Computed values

At the hybrid DFT (HSE06) level, neutral V<sub>Al</sub> (site 2 of 3) in Zr<sub>2</sub>NiAl<sub>8</sub> [No. 123] (33-atom simulation cell) shows an electronic density of states near the Fermi level (within about 0.4 eV) of 0.275 states/eV per atom.
According to DFT (r2SCAN), the (100) TiPtAu surface [No. 129] (slab thickness = 10.1 Å) has an electronic density of states near the Fermi level (within about 0.2 eV) of 0.702 states/eV per atom.
At the DFT-PBEsol level, Ca<sub>Mg</sub> in ordered Mg<sub>0.5</sub>Zn<sub>0.5</sub>La<sub>2</sub> [No. 123] (1 of 4 replaced) shows an electronic density of states near the Fermi level (within about 0.4 eV) of 1.264 states/eV per atom.
At the SG4 level, Zr<sub>3</sub>NbN<sub>3</sub> [No. 63] shows a calculated band gap of 0.00 eV.
According to HISS+SOC, a (10-10)-cut slab of Nb<sub>2</sub>RuAl<sub>3</sub> (around 13 Å in thickness, indices relative to the ordered structure's axes, outermost Al exchanged for Ti) has an electronic density of states near the Fermi level (within about 0.2 eV) of 0.437 states/eV per atom.
At the hybrid DFT (HSE06) level, ordered Mg<sub>1.5</sub>Zn<sub>0.5</sub>GeO<sub>4</sub> [No. 166] (remark: doubtful: it includes the strain energy of another functional's geometry) shows a mixing energy relative to Mg<sub>2</sub>GeO<sub>4</sub> and Zn<sub>2</sub>GeO<sub>4</sub> in the Fd-3m structure of -2.586 meV per atom.
According to DFT-PBEsol, neutral In<sub>i</sub> in Zr<sub>4</sub>InN<sub>3</sub> [No. 194] (supercell size: 48 atoms, reference: pure elements) has a formation energy E<sub>f</sub> of 4.10 eV.
According to HISS, Ti2V2Mn [Fmmm] has a calculated band gap of 0.00 eV.
At the DFT-PBEsol level, Tl<sub>3</sub>InCu<sub>2</sub>Cl<sub>4</sub>Br<sub>4</sub> [No. 38] (remark: doubtful: the cell and its end members may not have kept one structure) shows a mixing energy relative to Tl<sub>2</sub>CuCl<sub>2</sub>Br<sub>2</sub> and In<sub>2</sub>CuCl<sub>2</sub>Br<sub>2</sub> in the I4/mmm structure of -1.933 meV per atom.
According to sX-LDA, CuSiO<sub>3</sub> [No. 51] (remark: not the ground state) has a calculated energy of the lowest unoccupied state relative to the highest occupied state of 5.356 eV and a maximum local spin moment of 0.828 μB.
According to hybrid DFT (HSE06), TiNbCAs [No. 164] has a calculated band gap of 0.00 eV.
At the hybrid DFT (HSE06) level, Pt<sub>Nb</sub> in Nb<sub>2</sub>AlC MAX phase (1 of 16 replaced) shows an electronic density of states near the Fermi level (within about 0.4 eV) of 0.291 states/eV per atom.
According to PET-OMAD-S (machine-learned potential), Ta8Ag [I4/mmm] has a cell volume per atom of 17.6 Å3/atom.
According to PET-OMat-S (machine-learned potential), a neutral P vacancy in GaBNP [Pmc21] (32-atom cell, from the pure elements) has a formation energy E<sub>f</sub> of 2.59 eV.
At the PBEsol+D3 level, neutral Li<sub>i</sub> in ordered Mg<sub>0.2</sub>Cd<sub>0.4</sub>Zn<sub>0.4</sub>O [No. 119] (supercell size: 50 atoms, reference: pure elements) (remark: doubtful: it includes the strain energy of another functional's geometry) shows a formation energy E<sub>f</sub> of -1.59 eV.
According to DFT (r2SCAN), CuMg₂TeO₆ [P1, triclinic] has a maximum local spin moment of 0.697 μB.
According to PBEsol+DMFT, MnNi6Ga [P4/mmm] has a maximum PM-phase persistent d-shell moment of 3.260 μB and a largest instantaneous d-electron local moment of 3.492 μB.
At the DFT (r2SCAN) level, ScIrCoSn [No. 216] shows a formation energy of -0.61 eV per atom.
At the hybrid DFT (HSE06) level, Ta<sub>Mo</sub> (8-fold site) in Nb<sub>4</sub>Mo<sub>3</sub>Ru<sub>7</sub> [No. 10] (1 of 6 replaced) shows an energy of substitution of -1.57 eV.
At the DFT-PBEsol level, a neutral Al vacancy in Zn3Al [I4/mmm] (32-atom cell, Zn-rich) shows a formation energy E<sub>f</sub> of 0.66 eV.
At the PBEsol+D3(BJ) level, Bi<sub>6</sub>S<sub>11</sub>I [No. 1] (middle pair) (remark: doubtful: it includes the strain energy of another functional's geometry) shows an E<sub>int</sub> of the pair (< 0 for attraction) of -0.829 eV.
According to WC, the (001) surface of Ni5SnAs2 [Immm] (5.6 Å film) has an electronic density of states near the Fermi level (within about 0.2 eV) of 0.872 states/eV per atom.
At the hybrid DFT (HSE06) level, As<sub>Ir</sub> in A15 Nb<sub>3</sub>Ir (1 of 8 replaced) shows an electronic density of states near the Fermi level (within about 0.4 eV) of 0.501 states/eV per atom.
At the hybrid DFT (HSE06) level, the (100) Y<sub>2</sub>Cu<sub>2</sub>Ga surface [No. 71] (slab thickness = 4.1 Å) shows a calculated band gap of 0.00 eV.